Computed values

DFT (LDA) gives B substituting for Be in BeCdSe2 (I-42d) (1 in 8) (remark: doubtful: it includes the strain energy of another functional's geometry) a substitution energy of 3.4 eV.
HSE06+D3(BJ) predicts that Sb substituting for Se (next to 3 Mo) in WMoS2Se2 (P3m1) (1 in 8) (remark: doubtful: it includes the strain energy of another functional's geometry) has a substitution energy of 2.2 eV.
DFT-HSE06 gives a Cl-on-O substitution (Cl_O) (2-fold site) in SrV3O7 (Pmmn) (substituted fraction x = 1/28) a substitution energy of 2.0 eV.
SevenNet-0 (machine-learned potential) predicts that Pt substituting for Zn in wurtzite ZnS (P63mc) (1 in 18) has a substitution energy of 1.4 eV.